RbBaPt₄ [Cmmm] by r²SCAN -> volume 24 Å³/atom
Rb₂BeF₄ [Pnma] by r²SCAN -> formation energy -3.3 eV/atom
NaZn₄Bi₃ [R3̄m] by PBE -> volume 28 Å³/atom
Pa₂GeAsTe₂ [P4₂/mmc] by r²SCAN -> magnetic moment 0.0 μB/atom
B₅PSe₂S₂ [P3m1] by HSE06 -> calculated least direct gap 3.30 eV
Co4InAs3 [Imm2] by r²SCAN -> volume 14 Å³/atom
RuO₄ [C2/c] by r²SCAN -> magnetic moment 0.0 μB/atom
Ti5CuAs3 [P63/mcm] by PBE -> calculated band gap 0.0 eV
CoCrVO₇ [P1] by r²SCAN+U -> density 3.44 g/cm³, energy above competing phases 66 meV/atom
Mn₄C [Pm3̄m] by r²SCAN -> magnetic moment 1.1 μB/atom
Li2ZnSiS4 [Pc] by r²SCAN -> formation energy -1.2 eV/atom
Tb3Mg11Ru2 [P4/mmm] by r²SCAN -> density 4.33 g/cm³, states at Fermi level 0.416 per eV per atom
CaCo12B6 [R-3m] by r²SCAN -> volume 10 Å³/atom
Ca3Ru2Ga2Si4 [Immm] by r²SCAN -> bulk modulus 92 GPa
Li₄NiWO₆ [C2] by r²SCAN -> formation energy -2.2 eV/atom
BaGa₂Ge₂ [I4/mmm] by r²SCAN -> volume 24 Å³/atom
Al(OH)₃ [R3c] by r²SCAN+rVV10, at 0 K, by one route -> spontaneous polarisation 80.6 μC/cm²
Rb₂CrCl₂F₄ [I4/mmm] by r²SCAN+U -> spin polarisation of a current along its best direction 0.0 %, largest altermagnetic splitting 0.00 eV, mean altermagnetic splitting 0.000 eV
Sr₂SbI [P6₃/mmc] by r²SCAN -> magnetic moment 0.0 μB/atom
Cr2TaO6 [Pna21] by r²SCAN+U+rVV10 -> largest atomic moment 2.19 μB, magnetisation 0.63 T, lead of parallel spins over the best other order 12 meV per magnetic atom
CsKMn₃Al₂O₉ [Cmcm] by r²SCAN+U -> formation energy -2.4 eV/atom
CdZn₂V₆O₁₂ [I4₁/a] by r²SCAN+U -> density 5.31 g/cm³, energy above competing phases 7 meV/atom
natisite-type Li₂VSiO₅ by r²SCAN+U -> calculated least direct gap 2.34 eV
Zr₄H [Pm3̄m] by r²SCAN -> volume 19 Å³/atom